First-principles data

PBEsol gives Ti6Sb2N (#164) a magnetic moment of 0.00 Bohr magnetons per atom.
r2SCAN gives intermetallic WNiOs (#40) a magnetic moment of 0.00 Bohr magnetons per atom.
PBEsol+DMFT at 600 K, paramagnetic predicts that calcium vanadium oxide (Ca2VO4) (#64) (double counting: following, kelvin: 600) has a DMFT-calculated electronic gap of the paramagnet of 0.0 eV, a mass enhancement m*/m from DFT+DMFT of 2.4, a Sommerfeld coefficient γ per formula unit from DMFT of 32.3 mJ/(mol K²), a maximum single-axis long-lived local moment of the paramagnetic phase from DMFT of 0.7 Bohr magnetons and a max. local √⟨m_z²⟩ (DMFT) of 1.57 Bohr magnetons.
r²SCAN+rVV10 predicts that rubidium molybdenum iodide (RbMoI4) (#11) has a formation energy of -0.75 eV per atom.
r²SCAN+U+rVV10 predicts that thallium iron gold chloride (Tl2FeAuCl6) (#139) has a maximum magnetic moment on an individual atom of 3.87 Bohr magnetons, a magnetization of 0.00 T and an energy of the lowest non-ferromagnetic order relative to the ferromagnetic state of -149 meV per magnetic atom.
r²SCAN+rVV10 predicts that potassium molybdenum selenide (KMo3Se3) (#176) has a formation energy of -0.83 eV per atom.
r²SCAN+U predicts that iron titanium oxide (Fe5Ti9O26) (#2) has a magnetic moment of 0.10 Bohr magnetons per atom.
r²SCAN+rVV10 predicts that chromium vanadium oxide (CrVO5) (#62) has a magnetic moment of 0.14 Bohr magnetons per atom.